Within DD-PBE0 on HSE06 geometries, the complex formed by a Li substitutional on Al and a Sc substitutional on Al in w-aluminum nitride (charge -1, spin 1/2, about Cs symmetry, nucleus: Sc with 5 N at 2.03 to 2.78 Å, part of the defect, 2.05 Å from the atom with the most spin) (remark: transition-metal guests' couplings missed their lab check) is found to have an a$_{iso}$(⁴⁵Sc) of -19.0 MHz and a b(⁴⁵Sc) (where A$_{∥}$ = a + 2b) of 4.56 MHz.